crystal & symmetry & functional & theoretical energy band gap [eV] \\
\hline
tetragonal La1 Se1 Sn1 & P4/nmm, no. 129 & LDA (VWN) & 0.00 \\